First-principles data

We ran DFT-r2SCAN on osmium on the silicon site (OsSi) in low quartz (silica) (net spin moment: 2 μB for charge 0, 3 μB for charge -1, metastable defect configuration for charge 0) (remark: such values missed their lab check) and found that its free-to-bound emission linewidth at 0 K (electron capture in charge state 0) is 0.62 eV and its FWHM at 0 K of the luminescence from hole capture by a centre of charge -1 is 0.59 eV. We ran DFT-HSE06 on a fluorine–vacancy defect pair (FO–VO) in monoclinic hafnium oxide (O sites: CN = 4 to Hf, d_avg = 2.20 Å, and CN = 3 to Hf, d_avg = 2.08 Å, M = 1 μB (q = 0), 0 μB (q = -1)) (remark: the host also self-traps holes; such values missed their lab check) and found that its FWHM at 0 K of the luminescence from hole capture by a centre of charge -1 is 0.45 eV. When selenium on the oxygen site (SeO) in sapphire (alumina) (N↑ − N↓ equivalent to 0 μB at q = +4 and 1 μB at q = +3) is calculated with DFT-HSE06 (remark: it has rearranged away from the named sites; one charge is never the lowest (negative U); an unsure charge correction; such values missed their lab check), the free-to-bound emission linewidth at 0 K (electron capture in charge state +4) is 0.68 eV and the FWHM at 0 K of the luminescence from hole capture by a centre of charge +3 is 0.74 eV. We ran DD-r²SCAN on cobalt on the silicon site (CoSi) in zinc-blende Si0.5Ge0.5 (F-43m) (ordered compound, not a random alloy, M_tot(q = 0) = 1 μB, M_tot(q = -1) = 2 μB) (remark: may be a broken-symmetry spin state; such values missed their lab check) and found that its free-to-bound emission linewidth at 0 K (electron capture in charge state 0) is 0.08 eV.